Simulation summary

compound & case & theory & remark & energy of the transition state relative to the neutral passivated site alone and a hole at the valence edge of GaAs [eV] & energy of the final state relative to the neutral passivated site alone and a hole at the valence edge of GaAs [eV] \\
\hline
Ga DB backed by three As atoms near the GaAs(110)/HfO$_2$ interface & 1.0 Å into the GaAs from interface 1, the upper (110) face of GaAs against HfO2, total charge +1, reaction: Ga-H → bare Ga + H in a nearby bond & HISS & one path at one site in one model; the bonds that change differ from those named; not checked against measurements & 1.22 & 0.94 \\